DFT results

compound	case	method	remark	¹¹⁵In nuclear quadrupole coupling constant (C_Q) [MHz]	η (EFG)
low-density non-crystalline InGaZnO4 (mass density 5.53 g/cm³)	In atom (with a share of the trapped electrons; neighbours O at 2.07, 2.21, 2.29 and 2.32 Å; nearest metal Zn at 2.80 Å; 1.55 Å from the defect) at an O vacancy (charge 0; the missing O was bonded to 2 In and 2 Zn; nearest metals In at 1.6 Å, In at 1.9 Å, Zn at 2.4 Å, Zn at 3.1 Å and Ga at 3.6 Å)	LAK on r2SCAN geometries	such values missed their lab check, which had only other elements; a learned potential made the glass	-290	0.41